Simulation summary

r²SCAN gives orthorhombic ScRhZn (space group Cmcm) a shear modulus of 46 GPa and a Young's modulus of 122 GPa.